Computed values

At the r2SCAN+rVV10 level, Pt$_2$GeO$_6$ (C2/m) (at 600 K) shows a phonon frequency below which 50% of the heat is carried of 85 cm-1 and a phonon frequency below which 90% of the heat is carried of 200 cm-1. At the DFT-r2SCAN level, the Mg-Ti-Ni-Bi compound MgTiNi$_2$Bi$_2$ (I$\bar{4}$2d) (at 600 K) shows a phonon frequency below which 50% of the heat is carried of 52 cm-1 and a phonon frequency below which 90% of the heat is carried of 89 cm-1. According to r2SCAN+U, CaNi$_3$(CO$_3$)$_4$ (R32) (at 300 K) has a phonon frequency below which 50% of the heat is carried of 93 cm-1 and a phonon frequency below which 90% of the heat is carried of 208 cm-1. According to DFT-r2SCAN, tetragonal ErPO$_4$ (at 600 K) has a phonon frequency below which 50% of the heat is carried of 73 cm-1 and a phonon frequency below which 90% of the heat is carried of 176 cm-1. According to DFT-r2SCAN, Hf7TiO16 (P1) (at 300 K) has a phonon frequency below which 50% of the heat is carried of 59 cm-1 and a phonon frequency below which 90% of the heat is carried of 173 cm-1. At the r2SCAN+rVV10 level, IrSbS$_4$ (C2/m) (at 600 K) shows a phonon frequency below which 50% of the heat is carried of 72 cm-1 and a phonon frequency below which 90% of the heat is carried of 136 cm-1. At the DFT-r2SCAN level, MgTi4(PO4)6 (R-3) (at 600 K) shows a phonon frequency below which 50% of the heat is carried of 68 cm-1 and a phonon frequency below which 90% of the heat is carried of 322 cm-1. According to DFT-r2SCAN, Al$_2$SiS (I$\bar{4}$2d) (at 600 K) has a phonon frequency below which 50% of the heat is carried of 82 cm-1 and a phonon frequency below which 90% of the heat is carried of 178 cm-1.